formula, case, method, "shortest interfacial C–Rh bond, adsorbate C to surface Rh [Å]", r(C–C) within the adsorbate [Å], length of the C–H bond in the adsorbed state [Å]
CHCHC adsorbed on Rh(111) already carrying 4.0 CH3C adsorbates per square nanometre, slab area 1.01 × 10⁻¹⁴ cm² per cell, rev-vdW-DF2, 1.94, 1.43, 1.10